Simulation summary

Within HSE06, FeAg2ZnO4 in P2/m (uud state) is found to have a magnetic moment of 0.1 μB per atom. GdNiPb2 in P4/nmm was studied in r2SCAN+SOC, where its magnetic moment equals 1.8 μB per atom. FeCoB2 in Pmc21 was studied in AM05, where its magnetic moment equals 0.3 μB per atom. LiLa2FeO6 in R-3 was studied in HSEsol (remark: not the ground state), where its magnetic moment equals 0.3 μB per atom. Within TM, Sr3LaRuZnO8 in Amm2 (+1.6% biaxial strain in the (100) plane) is found to have a magnetic moment of 0.2 μB per atom. Ti2CrCN2 in Fmm2 (at 12 GPa) was studied in r²SCAN, where its magnetic moment equals 0.0 μB per atom. C10H14FeN4O12 in P-1 (at 8 GPa) was studied in rVV10 (remark: doubtful: two programs disagree under rVV10), where its magnetic moment equals 0.1 μB per atom. Within PBEsol, Ti4Ir2Co in R-3m is found to have a magnetic moment of 0.1 μB per atom.